Simulation summary

Formula & Space group & Case & Theory & Remark & Result \\
\hline
Pd$_{5}$Ti$_{3}$ & P4/mmm & 10 GPa & vdW-DF3-opt1 & - & computed bandgap 0.00 eV \\
Sr2Au2PAs & P-6m2 & -1.2% uniaxial strain along [11-20] & WC & - & volume 23.4 Å^3/atom \\
PtPd$_{2}$Ti$_{3}$Ge$_{2}$Si & Amm2 & under uniaxial strain of +2% in the [001] direction & OFR2 & - & DOS within ~0.2 eV of E$_{F}$ 0.499 states/eV per atom \\
CuZrF$_{6}$ (copper(II) hexafluorozirconate) & P$\bar{3}$ & - & mBEEF & doubtful: it includes the strain energy of another functional's geometry & E$_{form}$ -3.05 eV per atom \\
FeHfSi & P4/nmm & - & DFT-HSE06 & - & E$_{form}$ -0.36 eV per atom \\
ordered Cd$_{0.25}$Mg$_{0.75}$O & R$\bar{3}$m & - & vdW-DF-C09 & - & computed direct gap E$_{g}$,dir 2.364 eV \\
NbCoSn & P-62m & - & PET-OMat-S (machine-learned potential) & without LO-TO splitting & ω$_{max}$(Γ) 261 1/cm \\
AgCu3Al6 & P3m1 & - & AM05 & - & volume 15.2 Å^3/atom \\
Zr$_{3}$Pb$_{2}$O$_{8}$ & C2/m & - & mBJ & - & computed bandgap 3.94 eV \\
Sn$_{2}$LaKO$_{6}$ & P4/mmm & - & MACE-MPA-0 (machine-learned potential) & without LO-TO splitting & ω$_{max}$(Γ) 705 1/cm \\
alpha-plutonium disilicide & - & - & DFT-HSE06 & not the ground state & DOS within ~0.2 eV of E$_{F}$ 0.557 states/eV per atom; spin polarisation near the Fermi level 18.74 %; maximum atom-resolved spin moment 4.696 μ_B \\
Pd$_{4}$W$_{3}$V$_{5}$ & I4mm & I4mm ordered phase, 33% dissimilar pairs & r2SCAN+SOC & doubtful: it includes the strain energy of another functional's geometry & energy relative to the I4mm ordering with 50% unlike pairs -33.60 meV per atom \\
PdW$_{4}$ & Fmmm & - & SCAN & - & DOS within ~0.2 eV of E$_{F}$ 0.531 states/eV per atom \\
Ti$_{3}$Sc$_{3}$P$_{2}$As$_{3}$Sb & Cm & - & DFT-PBEsol & - & E$_{form}$ -1.12 eV per atom \\
CdHgSeTe & R3m & - & PET-OMat-S (machine-learned potential) & without LO-TO splitting & ω$_{max}$(Γ) 162 1/cm \\
Zr$_{2}$Lu$_{2}$S$_{7}$ & Fd$\bar{3}$m & with the lattice vectors of La$_{2}$Zr$_{2}$S$_{7}$ & DFT-r2SCAN & - & Poisson's ratio ν$_{H}$ in the Hill approximation 0.326; polycrystalline longitudinal elastic wave velocity v$_{l}$ 4.504 km s⁻¹; transverse elastic wave velocity in the polycrystal 2.289 km s⁻¹; elastic-constant Debye temperature T$_{D}$ 261.4 K \\